dried a-SiO2 with strained, exposed Si atoms and 1.4 free OH groups per nm², surface O atom (bonded to Si, and to Si of the adsorbate; 0.9 Å below the adsorbate-free surface's top heavy atom) beside reacted SiHMe3 (split into C3H9Si (on O) and H (on Si)), surface concentration Γ = 0.69 nm⁻²; PBEsol ΔSCF on r²SCAN+rVV10 geometries (remark: its lab check passed, but had no case like this; one small patch, and a learned potential made the glass; the surface is metastable, as it has a lower form; other products may be lower); core-level O 1s binding energy (from the vacuum level of the adsorbate-free surface, calibrated to one measured line) 537.45 eV; core-level O 1s binding-energy shift (relative to the substrate's own line) -0.72 eV
bare, unpassivated (-111) surface of the monoclinic polymorph of HfO2, surface O atom (bonded to 3 Hf, and to Hf of the adsorbate; 0.4 Å below the adsorbate-free surface's top heavy atom) beside intact adsorbed Hf(NMe2)4, surface concentration Γ = 0.76 nm⁻²; r²SCAN ΔSCF on r²SCAN+rVV10 geometries (remark: its lab check passed, but had no case like this); core-level O 1s binding energy (from the vacuum level of the adsorbate-free surface, calibrated to one measured line) 535.31 eV; core-level O 1s binding-energy shift (relative to the substrate's own line) -0.18 eV; initial-state part of the O 1s shift (relative to the substrate's own line) -0.06 eV; final-state (screening) part of the O 1s shift (relative to the substrate's own line) -0.12 eV
amorphous Al2O3 with 7.2 OH per nm², surface O atom (bonded to 3 Al; accepting an H bond from O; 2.9 Å below the adsorbate-free surface's top heavy atom) beside intact adsorbed thiophene, coverage 0.90 per nm²; HSE06 ΔSCF on r²SCAN+rVV10 geometries (remark: its lab check passed, but had no case like this; one small patch, and a learned potential made the glass; the surface is metastable, as it has a lower form; a bond of the surface opens); core-level O 1s binding energy (from the vacuum level of the adsorbate-free surface, calibrated to one measured line) 535.85 eV; core-level O 1s binding-energy shift (relative to the substrate's own line) -0.14 eV
p(2×2) asymmetric-dimer reconstruction of clean Si(100), O atom (in OS; bonded to S, and to Si of the surface) of reacted SOCl2 (split into OS (on Si) and 2 × Cl (on Si)), surface concentration Γ = 0.85 nm⁻²; HSE06 ΔSCF on r²SCAN+rVV10 geometries (remark: its lab check passed, but had no case like this; other products may be lower); core-level O 1s binding energy (from the vacuum level of the adsorbate-free surface, calibrated to one measured line) 536.29 eV
O(2×1)/Mo(110) with threefold-hollow adsorption at θ_O = 0.5, O atom (bonded to H, and to 3 Mo of the surface) of intact adsorbed OH, surface concentration Γ = 0.89 nm⁻²; RPBE ΔSCF on r²SCAN+rVV10 geometries; core-level O 1s binding energy (from the Fermi level, calibrated to one measured line) 532.09 eV
CoSi2(111) (bare, Si-Co-Si termination), O atom (bonded to C and Si, and to Si of the surface; one of 3 alike) of intact adsorbed Si(OEt)4, surface concentration Γ = 0.91 nm⁻²; PBEsol ΔSCF on r²SCAN+rVV10 geometries (remark: its lab check passed, but had no case like this); core-level O 1s binding energy (from the Fermi level, calibrated to one measured line) 532.76 eV
clean (010)-oriented NiSi surface (Pnma convention, b shorter than a and c), O atom (bonded to H and C, and to Ni of the surface) of intact adsorbed EtCOOH, surface concentration Γ = 0.89 nm⁻²; r²SCAN ΔSCF on r²SCAN+rVV10 geometries (remark: its lab check passed, but had no case like this; the thin slab distorts; the surface is metastable, as it has a lower form; at best metastable, as a reacted form is lower; a bond of the surface opens); core-level O 1s binding energy (from the Fermi level, calibrated to one measured line) 532.33 eV
bare amorphous InGaZnO4 substrate, O atom (bonded to C) of intact adsorbed CO, surface concentration Γ = 0.86 nm⁻²; r²SCAN ΔSCF on r²SCAN+rVV10 geometries (remark: its lab check passed, but had no case like this; one small patch, and a learned potential made the glass; a bond of the surface opens); core-level O 1s binding energy (from the vacuum level of the adsorbate-free surface, calibrated to one measured line) 536.60 eV; core-level O 1s binding-energy shift (relative to the substrate's own line) 0.56 eV; initial-state part of the O 1s shift (relative to the substrate's own line) -0.44 eV; final-state (screening) part of the O 1s shift (relative to the substrate's own line) 1.00 eV
pristine β-Ga2O3(010), surface O atom (bonded to 2 Ga, and to Mo of the adsorbate; 0.1 Å above the adsorbate-free surface's top heavy atom) beside the adsorbed product of the step MoO2Cl2 → MoO2Cl* + Cl*, surface concentration Γ = 0.73 nm⁻²; r²SCAN ΔSCF on r²SCAN+rVV10 geometries (remark: its lab check passed, but had no case like this; the surface is metastable, as it has a lower form; the product may have lower forms); core-level O 1s binding energy (from the vacuum level of the adsorbate-free surface, calibrated to one measured line) 537.39 eV; core-level O 1s binding-energy shift (relative to the substrate's own line) 1.05 eV; initial-state part of the O 1s shift (relative to the substrate's own line) 1.42 eV; final-state (screening) part of the O 1s shift (relative to the substrate's own line) -0.37 eV
TaN(001)/amorphous HfO2/TaN(001), O atom (bonded to 5 Hf at 2.24 to 2.70 Å; 4.3 Å into the amorphous HfO2 from the electrode's outer plane) in a stack; PBEsol ΔSCF on r²SCAN geometries (remark: atoms' shifts narrowly missed their lab check; one small model of the interface; the oxide's binding energies are probably too high); core-level O 1s binding energy (from the Fermi level, calibrated to one measured line) 531.45 eV
bare, unpassivated (001) surface of the monoclinic polymorph of ZrO2, surface O atom (bonded to 4 Zr; 2.0 Å below the surface's top heavy atom; one of 4 alike); PBEsol ΔSCF on r²SCAN+rVV10 geometries (remark: its lab check passed, but had no case like this; the surface is metastable, as it has a lower form); core-level O 1s binding energy (from the vacuum level, calibrated to one measured line) 536.10 eV; core-level O 1s binding-energy shift (relative to the substrate's own line) 0.28 eV
non-crystalline SiO2 on the (-201) plane of beta-phase Ga2O3, mean line of the regular O atoms inside the amorphous SiO2 in a stack; HSE06 ΔSCF (remark: one small model of the interface; includes this model's interface dipole); core-level O 1s binding energy (from the valence band maximum of β-Ga2O3, calibrated to one measured line) 529.28 eV